First-principles data

compound  symmetry  case  method  result
HfPtSe₆Sn  P3m1  -  hybrid DFT (HSE06)  calculated maximum bandgap in the neighbourhood of the Fermi energy 0.599 eV; calculated occupied-unoccupied gap 0.599 eV
orthorhombic palladium monosilicide  -  (100)-oriented surface, film thickness 13.9 Å  DFT (r2SCAN)  DOS within ~0.2 eV of EF 0.357 states/eV per atom